According to LDA, Au3InSb2 in I4/mmm has an average DOS within approximately ±0.2 eV of the Fermi level of 0.417 states/eV per atom.

At the N12 level, tantalum on the magnesium site in NiAs-type MgTe (sublattice concentration 1/36) (remark: doubtful: the moment doesn't fit the electron count, so bands are partly filled on this k-mesh) shows a M_tot per cell of 2.499 μB and a largest atomic spin magnetic moment of 1.265 μB.

According to HSEsol+SOC, a (001) film of Au2Cu3 (about 15 Å thick, with Li for the outermost Au) has a calculated VBM–CBM gap of 0.00 eV.

At the HSE level, CoCrP2 in P21/m shows an average DOS within approximately ±0.2 eV of the Fermi level of 0.356 states/eV per atom.